compound & symmetry & theory & remark & result \\
\hline
ErEuCe$_3$N$_5$ & C2/m, no. 12 & r²SCAN & 4f moments left out & largest local moment 6.50 Bohr magnetons; magnitude of the spin polarization at the Fermi level 82 %; energy of the lowest non-ferromagnetic order relative to the ferromagnetic state 6 meV per magnetic atom \\
CoW$_2$MgP$_4$ & Pnnm, no. 58 & r2SCAN+rVV10 & - & largest local moment 1.81 Bohr magnetons; saturation magnetic polarisation J$_s$ 0.00 T; magnitude of the spin polarization at the Fermi level 0.00 %; energy of the lowest non-ferromagnetic order relative to the ferromagnetic state -107 meV per magnetic atom \\